Calculated properties

r2SCAN+rVV10 run on A15 Nb3Si (Pm-3n) finished: near-Fermi-level density of states (DOS, window half-width ≈ 0.2 eV) = 1.275 states/eV per atom
r2SCAN+rVV10 run on Al2Cu2PtRu (Fmm2, no. 42) finished: near-Fermi-level density of states (DOS, window half-width ≈ 0.2 eV) = 0.480 states/eV per atom
MS1 run on Se6TiW2 (P-6m2, no. 187), cell parameters taken from W2TiS6 finished: near-Fermi-level density of states (DOS, window half-width ≈ 0.2 eV) = 0.143 states/eV per atom
GGA-PBEsol run on C3Mo4Ta2 (C2/m, no. 12), -2.4% (001) biaxial strain, out-of-plane dimension fixed finished: near-Fermi-level density of states (DOS, window half-width ≈ 0.2 eV) = 0.404 states/eV per atom, strain-induced change in total energy = 32.64 meV per atom, average in-plane stress (σ_xx + σ_yy)/2 (tensile > 0) = -17.54 GPa